DFT results

r²SCAN+rVV10 gives ZrSbSe4 (C2/m) an elastic modulus c44 of 35.7 GPa, an elastic modulus c55 of 10.9 GPa, an elastic modulus c66 of 6.0 GPa, an elastic modulus c15 of 0.0 GPa, an elastic modulus c25 of -0.2 GPa and an elastic modulus c35 of -15.0 GPa.